With r2SCAN+rVV10 shifted to the HSE06 gap, we obtain for C₁₆H₂₄N₆O₁₀ (space group P-1) a n(589 nm) at 18° from the a axis of 1.58, a principal index of refraction at λ = 589 nm with vibration direction 19° from c of 2.04 and an index of refraction at 22° to the b-axis for a wavelength of 589 nm of 2.55.
Calculations on CrAsSe3 (space group Pnma) with r2SCAN+rVV10 shifted to the HSE06 gap yield a refractive index for 589 nm light polarised parallel to the a-axis of 3.96, a real part of the refractive index for E ∥ b at 589 nm of 4.53 and a real part of the refractive index for E ∥ c at 589 nm of 4.19.
Calculations on BaTaF₇ (space group P2₁/c) with r2SCAN shifted to the HSE06 gap yield a n (λ = 589 nm, E nearly ⊥ ab) of 1.50, a n(589 nm) at 7° from the a axis of 1.51 and a real part of the refractive index for E ∥ b at 589 nm of 1.52.
With r2SCAN shifted to the HSE06 gap, we obtain for NaLiSnF₆ (space group P-31c) a n_o(589 nm) of 1.41 and a real part of the refractive index for E ∥ c at 589 nm of 1.39.
Calculations on Li2InRhO4 (space group P2/m) with r2SCAN shifted to the HSE06 gap yield a refractive index at 589 nm normal to the bc plane of 2.08, a real part of the refractive index for E ∥ c at 589 nm of 2.19 and a real part of the refractive index for E ∥ b at 589 nm of 2.28.
With r2SCAN+rVV10 shifted to the HSE06 gap, we obtain for C₉H₁₂N₄O₄S (space group P-1) a n(589 nm) at 34° from the a axis of 1.50, a principal index of refraction at λ = 589 nm with vibration direction 43° from c of 1.91 and an index of refraction at 21° to the b-axis for a wavelength of 589 nm of 1.92.
Calculations on Cu₂SiS₃ (space group Cmc2₁) with r2SCAN shifted to the HSE06 gap yield a refractive index for 589 nm light polarised parallel to the a-axis of 2.86, a real part of the refractive index for E ∥ b at 589 nm of 2.79 and a real part of the refractive index for E ∥ c at 589 nm of 2.96.
With r2SCAN shifted to the HSE06 gap, we obtain for LaAuS₂ (space group Pbcm) a refractive index for 589 nm light polarised parallel to the a-axis of 3.06, a real part of the refractive index for E ∥ b at 589 nm of 3.09 and a real part of the refractive index for E ∥ c at 589 nm of 3.45.
Calculations on K₂NaRuCl₆ (space group C2/m) with r2SCAN+rVV10 shifted to the HSE06 gap yield a n (λ = 589 nm, E nearly ⊥ ab) of 1.92, a n(589 nm) at 3° from the a axis of 2.01 and a real part of the refractive index for E ∥ b at 589 nm of 2.08.
Calculations on SrLa2SnO6 (space group R-3) with r2SCAN shifted to the HSE06 gap yield a n_o(589 nm) of 2.01 and a real part of the refractive index for E ∥ c at 589 nm of 1.95.
With r2SCAN+rVV10 shifted to the HSE06 gap, we obtain for C₁₄H₂₀N₄S (space group P2₁) a principal index of refraction at λ = 589 nm with vibration direction 28° from c of 1.89, a real part of the refractive index for E ∥ b at 589 nm of 2.09 and a n(589 nm) at 30° from the a axis of 2.13.
Calculations on CuSe₂O₅ (space group Pbcn) with r2SCAN shifted to the HSE06 gap yield a refractive index for 589 nm light polarised parallel to the a-axis of 2.07, a real part of the refractive index for E ∥ b at 589 nm of 2.13 and a real part of the refractive index for E ∥ c at 589 nm of 2.06.
In experiments on NaOH (orthorhombic, Cmcm), the refractive index is 1.457 (at 589 nm, least principal value). With r2SCAN+rVV10 shifted to the HSE06 gap, we obtain for NaOH (space group P21/m) a refractive index for 589 nm light polarised parallel to the a-axis of 1.49, a real part of the refractive index for E ∥ b at 589 nm of 1.51 and a refractive index n for 589 nm light polarised normal to (001) of 1.53.
With r2SCAN+U shifted to the HSE06 gap, we obtain for triclinic FeVO4 (space group P-1) a principal index of refraction at λ = 589 nm with vibration direction 27° from c of 2.21, a n(589 nm) at 54° from the a axis of 2.27 and an index of refraction at 20° to the b-axis for a wavelength of 589 nm of 2.30.
With r2SCAN+rVV10 shifted to the HSE06 gap, we obtain for Ba6As3P (space group P21/c) a n(589 nm) at 9° from the a axis of 3.43, a n (λ = 589 nm, E nearly ⊥ ab) of 3.57 and a real part of the refractive index for E ∥ b at 589 nm of 3.74.
With r2SCAN+U shifted to the HSE06 gap, we obtain for Co₂As₂O₇ (space group Cm) a n(589 nm) at 26° from the a axis of 1.89, a principal index of refraction at λ = 589 nm with vibration direction 38° from c of 1.90 and a real part of the refractive index for E ∥ b at 589 nm of 1.91.
Calculations on CuPtTaO₆ (space group P4₂nm) with r2SCAN shifted to the HSE06 gap yield a n_o(589 nm) of 3.27 and a real part of the refractive index for E ∥ c at 589 nm of 3.07.
Calculations on C20H20N4 (space group P-1) with r2SCAN+rVV10 shifted to the HSE06 gap yield an index of refraction at 38° to the b-axis for a wavelength of 589 nm of 1.56, an index of refraction at 55° to the b-axis for a wavelength of 589 nm of 1.80 and a principal index of refraction at λ = 589 nm with vibration direction 23° from c of 2.04.
With r2SCAN+U shifted to the HSE06 gap, we obtain for Mg₆NiCrO₈ (space group P4/mmm) a n_o(589 nm) of 1.83 and a real part of the refractive index for E ∥ c at 589 nm of 2.24.
With r2SCAN+rVV10 shifted to the HSE06 gap, we obtain for BaMg₂Bi₂ (space group Fddd) a refractive index for 589 nm light polarised parallel to the a-axis of 4.26, a real part of the refractive index for E ∥ b at 589 nm of 3.94 and a real part of the refractive index for E ∥ c at 589 nm of 4.56.
With r2SCAN shifted to the HSE06 gap+SOC, we obtain for RaCeO₃ (space group Imma) a refractive index for 589 nm light polarised parallel to the a-axis of 2.12, a real part of the refractive index for E ∥ b at 589 nm of 2.12 and a real part of the refractive index for E ∥ c at 589 nm of 2.13.
Calculations on K₅AuO₂Br₂ (space group Pbam) with r2SCAN+rVV10 shifted to the HSE06 gap yield a refractive index for 589 nm light polarised parallel to the a-axis of 1.79, a real part of the refractive index for E ∥ b at 589 nm of 1.80 and a real part of the refractive index for E ∥ c at 589 nm of 1.75.
Calculations on PbMnCl6 (space group C2/c) with r2SCAN+U+rVV10 shifted to the HSE06 gap yield a principal index of refraction at λ = 589 nm with vibration direction 14° from c of 2.64, a n(589 nm) at 17° from the a axis of 2.79 and a real part of the refractive index for E ∥ b at 589 nm of 3.08.
Calculations on FrLiCu₂Cl₄ (space group I222) with r2SCAN+rVV10 shifted to the HSE06 gap yield a refractive index for 589 nm light polarised parallel to the a-axis of 1.74, a real part of the refractive index for E ∥ b at 589 nm of 1.72 and a real part of the refractive index for E ∥ c at 589 nm of 1.75.
Calculations on Cs4RuO4 (space group C2/m) with r2SCAN+rVV10 shifted to the HSE06 gap yield a n(589 nm) at 39° from the a axis of 2.02, an index of refraction at 22° to the b-axis for a wavelength of 589 nm of 2.34 and a principal index of refraction at λ = 589 nm with vibration direction 49° from c of 2.51.
Calculations on C14H14S2 (space group P21/c) with r2SCAN+rVV10 shifted to the HSE06 gap yield a real part of the refractive index for E ∥ b at 589 nm of 1.69, a refractive index at 589 nm normal to the bc plane of 1.90 and a real part of the refractive index for E ∥ c at 589 nm of 2.14.
Calculations on Ag₂FeGeS₄ (space group I-42m) with r2SCAN shifted to the HSE06 gap yield a n_o(589 nm) of 2.86 and a real part of the refractive index for E ∥ c at 589 nm of 3.05.
Calculations on RbNa₂BiCl₆ (space group R3) with r2SCAN shifted to the HSE06 gap+SOC yield a n_o(589 nm) of 1.87 and a real part of the refractive index for E ∥ c at 589 nm of 1.85.
With r2SCAN+rVV10 shifted to the HSE06 gap, we obtain for C₁₀H₁₂Br₂CuN₄O₂ (space group P-1) a n (λ = 589 nm, E nearly ⊥ bc) of 1.74, a principal index of refraction at λ = 589 nm with vibration direction 42° from c of 1.90 and an index of refraction at 40° to the b-axis for a wavelength of 589 nm of 2.01.
Calculations on Rb₄SnSiS₆ (space group Cm) with r2SCAN+rVV10 shifted to the HSE06 gap yield a real part of the refractive index for E ∥ b at 589 nm of 1.91, a n(589 nm) at 55° from the a axis of 2.03 and a principal index of refraction at λ = 589 nm with vibration direction 21° from c of 2.04.
Calculations on C₄H₃KO₄ (space group Pbcm) with r2SCAN+rVV10 shifted to the HSE06 gap yield a refractive index for 589 nm light polarised parallel to the a-axis of 1.55, a real part of the refractive index for E ∥ b at 589 nm of 1.51 and a real part of the refractive index for E ∥ c at 589 nm of 1.89.
With r2SCAN+rVV10 shifted to the HSE06 gap, we obtain for AmIBr (space group Pnma) a refractive index for 589 nm light polarised parallel to the a-axis of 2.44, a real part of the refractive index for E ∥ b at 589 nm of 2.48 and a real part of the refractive index for E ∥ c at 589 nm of 2.43.